Computed values

| Formula | Space group | System | Method | Remark | Result |
|---|---|---|---|---|---|
| Mg3HgS4 | P-43m | +3% biaxial strain in the (110) plane | DD-r²SCANH+SOC | - | calculated E$_g$ (direct) 3.347 eV |
| SrLuAuSTe2 | Cmcm | - | BLYP | doubtful: it includes the strain energy of another functional's geometry | formation energy per atom -1.22 eV/atom |
| hexagonal KBC | P6$_3$/mmc, #194 | - | LDA | - | Hill shear modulus 104.7 GPa; VRH Young's modulus 248.7 GPa; elastic constant C$_{11}$ 402.5 GPa; elastic constant C$_{12}$ 71.77 GPa; elastic constant C$_{13}$ 5.11 GPa; elastic constant C$_{33}$ 268.1 GPa |
| monoclinic As$_2$TlO$_4$F | C2/m, #12 | - | r²SCAN | doubtful: it relaxed to a cell whose proportions differ from the given one's by over 8% | lowest ω$_{opt}$(Γ) (< 0 if imaginary) -93.05 1/cm; mean clamped-ion dielectric constant 6.677; direction-averaged n(0) 2.584 |
| SiGe7 | P-4m2 | at 4 GPa | GFN1-xTB (tight binding) | doubtful: the gap is so narrow that the bands may be crossed or inverted | calculated band gap E$_g$ 0.06 eV |
| monoclinic MgCu$_2$SiSSe$_3$ | Cm, #8 | - | r²SCAN | - | total (electronic + ionic) dielectric constant 9.0 |
| tetragonal KH$_4$WNS$_4$ | I$\bar{4}$, #82 | - | rVV10 | doubtful | directionally averaged hole effective mass (harmonic mean) 2.484 m₀ |
| La2NiZnC | P4/mmm | - | r²SCAN+rVV10 | - | calculated band gap E$_g$ 0.00 eV |
| monoclinic RbLiCd$_3$O$_4$ | Cm, #8 | - | PBEsol | without LO-TO splitting | ω$_{max}$(Γ) 502 1/cm |
| CdRhNiHg | F-43m | - | PBEsol | - | average volume per atom 15.4 Å3/atom |
| Mg2Pd2Al | Immm | +1.5% uniaxial strain along [001], other dimensions held | EAM (force field) | doubtful: it relaxed to a cell whose proportions differ from the given one's by over 8%; without LO-TO splitting | ω$_{max}$(Γ) 295 1/cm |
| cubic TiCrNiAl | F$\bar{4}$3m, #216 | +2.4% uniaxial strain along [001] | PBEsol | - | magnetization M 0.28 μB/atom |